r2SCAN+rVV10 predicts that an MFM capacitor at V = 0 (film: Pca21 ZrO2 (001), both electrodes: Zr (0001)) (8 cation planes thick, hcp Zr strained to fit the film, abrupt single-domain model, polarization counted from cubic fluorite, planes counted from the interface that the polarization points away from) (remark: not checked against measurements; the electrode is strained by up to 6.2%; an electrode reconstructed) has a DOS(EF) of cation plane 1 of 0.18 per eV per cation, a DOS(EF) of cation plane 2 of 0.011 per eV per cation, a DOS(EF) of cation plane 3 of 0.0013 per eV per cation, a DOS(EF) of cation plane 4 of 0.00040 per eV per cation, a DOS(EF) of cation plane 5 of 0.0012 per eV per cation and a DOS(EF) of cation plane 6 of 0.017 per eV per cation.

r2SCAN+rVV10 predicts that an MFM capacitor of tetragonal (P4mm) BaTiO3 (001) with its Ni-terminated NiAl(001) top and bottom electrodes shorted (film: 17 cation layers, termination: BaO, electrodes: NiAl (CsCl prototype) strained to the film, model: abrupt single-domain, layer order: interface to interface in the direction of P) (remark: not checked against measurements) has a DOS(EF) of cation plane 1 of 0.052 per eV per cation, a DOS(EF) of cation plane 2 of 0.039 per eV per cation, a DOS(EF) of cation plane 3 of 0.00087 per eV per cation, a DOS(EF) of cation plane 4 of 0.0027 per eV per cation, a DOS(EF) of cation plane 5 of 2.8e-05 per eV per cation and a DOS(EF) of cation plane 6 of 0.00021 per eV per cation.

r2SCAN+rVV10 gives an MFM capacitor at V = 0 (film: Pca21 Hf0.5Zr0.5O2 (001), both electrodes: Ta (110)) (8 cation planes thick, ordered alloy, bcc Ta strained to fit the film, abrupt single-domain model, polarization counted from cubic fluorite, planes counted from the interface that the polarization points away from) (remark: not checked against measurements) a DOS(EF) of cation plane 1 of 0.14 per eV per cation, a DOS(EF) of cation plane 2 of 0.0085 per eV per cation, a DOS(EF) of cation plane 3 of 0.00053 per eV per cation, a DOS(EF) of cation plane 4 of 5e-05 per eV per cation, a DOS(EF) of cation plane 5 of 8.2e-05 per eV per cation and a DOS(EF) of cation plane 6 of 0.0011 per eV per cation.

r2SCAN+rVV10 predicts that ferroelectric t-PbTiO3(001) (P4mm) between (001)-oriented platinum plates with no voltage across them (16 cation planes thick, ending in TiO2 below and PbO above, fcc Pt strained to fit the film, abrupt single-domain model, polarized toward the top interface, planes counted from the interface that the polarization points away from) (remark: not checked against measurements) has a DOS(EF) of cation plane 1 of 0.038 per eV per cation, a DOS(EF) of cation plane 2 of 0.0033 per eV per cation, a DOS(EF) of cation plane 3 of 0.00088 per eV per cation, a DOS(EF) of cation plane 4 of 7.1e-05 per eV per cation, a DOS(EF) of cation plane 5 of 2.4e-05 per eV per cation and a DOS(EF) of cation plane 6 of 4.8e-06 per eV per cation.

r2SCAN+rVV10 gives an MFM capacitor at V = 0 (film: Pca21 HfO2 (001), both electrodes: Hf (0001)) (8 cation planes thick, hcp Hf strained to fit the film, abrupt single-domain model, polarization counted from cubic fluorite, planes counted from the interface that the polarization points away from) (remark: not checked against measurements; the electrode is strained by up to 5.6%) a DOS(EF) of cation plane 1 of 0.094 per eV per cation, a DOS(EF) of cation plane 2 of 0.0034 per eV per cation, a DOS(EF) of cation plane 3 of 0.00038 per eV per cation, a DOS(EF) of cation plane 4 of 4.2e-05 per eV per cation, a DOS(EF) of cation plane 5 of 0.00012 per eV per cation and a DOS(EF) of cation plane 6 of 0.0017 per eV per cation.

r2SCAN+rVV10 gives a shorted capacitor of wurtzite Al0.67Sc0.33N (0001) between Cu(111) electrodes (8 cation planes thick, ordered alloy with zigzag chains of the rarer cation, fcc Cu strained to fit the film, abrupt single-domain model, planes counted from the interface that the polarization points away from) (remark: not checked against measurements) a DOS(EF) of cation plane 1 of 0.020 per eV per cation, a DOS(EF) of cation plane 2 of 0.0060 per eV per cation, a DOS(EF) of cation plane 3 of 0.00051 per eV per cation, a DOS(EF) of cation plane 4 of 0.00010 per eV per cation, a DOS(EF) of cation plane 5 of 0.00014 per eV per cation and a DOS(EF) of cation plane 6 of 0.00067 per eV per cation.

r2SCAN+rVV10 predicts that a shorted capacitor of polar (Pca21) HfO2 (001) between VO2-ended SrVO3(001) electrodes (8 cation planes thick, cubic perovskite SrVO3 strained to fit the film, abrupt single-domain model, polarization counted from cubic fluorite, planes counted from the interface that the polarization points away from) (remark: not checked against measurements; the electrode is strained by up to 7.2%; an electrode reconstructed) has a DOS(EF) of cation plane 1 of 0.043 per eV per cation, a DOS(EF) of cation plane 2 of 0.0018 per eV per cation, a DOS(EF) of cation plane 3 of 0.00016 per eV per cation, a DOS(EF) of cation plane 4 of 1.4e-05 per eV per cation, a DOS(EF) of cation plane 5 of 3.2e-05 per eV per cation and a DOS(EF) of cation plane 6 of 0.00036 per eV per cation.

r2SCAN+rVV10 gives an MFM capacitor at V = 0 (film: Pca21 Hf0.5Zr0.5O2 (001), both electrodes: Ag (111)) (fcc silver strained onto a cation-ordered film of 8 cation planes, sharp-interface monodomain model, polarization relative to the cubic CaF₂-type structure, first plane at the tail of the polarization vector) (remark: not checked against measurements) a DOS(EF) of cation plane 1 of 0.016 per eV per cation, a DOS(EF) of cation plane 2 of 0.0012 per eV per cation, a DOS(EF) of cation plane 3 of 7.6e-05 per eV per cation, a DOS(EF) of cation plane 4 of 1.1e-05 per eV per cation, a DOS(EF) of cation plane 5 of 4.4e-05 per eV per cation and a DOS(EF) of cation plane 6 of 0.00051 per eV per cation.

r2SCAN+rVV10 predicts that a shorted capacitor of polar (Pca21) Hf0.5Zr0.5O2 (001) between Ti-ended TiN(111) electrodes (8 cation planes thick, ordered alloy, rock-salt TiN strained to fit the film, abrupt single-domain model, polarization counted from cubic fluorite, polarized from bottom to top, with one O vacancy between cation planes 6 and 7 from the bottom, on a site that is fourfold in the bulk, one per 79 Å², neutral cell, planes counted from the interface that the polarization points away from) (remark: not checked against measurements; the film became distorted at an interface) has a DOS(EF) of cation plane 1 of 0.23 per eV per cation, a DOS(EF) of cation plane 2 of 0.013 per eV per cation, a DOS(EF) of cation plane 3 of 0.0020 per eV per cation, a DOS(EF) of cation plane 4 of 0.00073 per eV per cation, a DOS(EF) of cation plane 5 of 0.0039 per eV per cation and a DOS(EF) of cation plane 6 of 0.050 per eV per cation.

r2SCAN+rVV10 predicts that a short-circuited metal-insulator-metal stack (metal: Pt(111), insulator: wurtzite Al0.67Sc0.33N(0001)) (thickness 10 cation layers, zigzag-chain ordering of the minority cation, fcc-Pt strained to the film's in-plane lattice, single domain, abrupt interfaces, P pointing from the first layer to the last) (remark: not checked against measurements) has a DOS(EF) of cation plane 1 of 0.022 per eV per cation, a DOS(EF) of cation plane 2 of 0.0027 per eV per cation, a DOS(EF) of cation plane 3 of 0.00034 per eV per cation, a DOS(EF) of cation plane 4 of 5.3e-05 per eV per cation, a DOS(EF) of cation plane 5 of 2e-05 per eV per cation and a DOS(EF) of cation plane 6 of 3.7e-05 per eV per cation.

r2SCAN+rVV10 predicts that an MFM capacitor at V = 0 (film: Pca21 HfO2 (001), both electrodes: Al (111)) (8 cation planes thick, fcc Al strained to fit the film, abrupt single-domain model, polarization counted from cubic fluorite, planes counted from the interface that the polarization points away from) (remark: not checked against measurements; the electrode is strained by up to 7.3%) has a DOS(EF) of cation plane 1 of 0.073 per eV per cation, a DOS(EF) of cation plane 2 of 0.0036 per eV per cation, a DOS(EF) of cation plane 3 of 0.00023 per eV per cation, a DOS(EF) of cation plane 4 of 2.3e-05 per eV per cation, a DOS(EF) of cation plane 5 of 5.6e-05 per eV per cation and a DOS(EF) of cation plane 6 of 0.00079 per eV per cation.

r2SCAN+rVV10 predicts that a shorted VN/KNbO3/VN ferroelectric capacitor (tetragonal P4mm film, all layers (001)-oriented) (17 cation planes thick, ending in NbO2, rock-salt VN strained to fit the film, abrupt single-domain model, planes counted from the interface that the polarization points away from) (remark: not checked against measurements) has a DOS(EF) of cation plane 1 of 0.38 per eV per cation, a DOS(EF) of cation plane 2 of 0.0067 per eV per cation, a DOS(EF) of cation plane 3 of 0.39 per eV per cation, a DOS(EF) of cation plane 4 of 0.0042 per eV per cation, a DOS(EF) of cation plane 5 of 0.23 per eV per cation and a DOS(EF) of cation plane 6 of 0.0029 per eV per cation.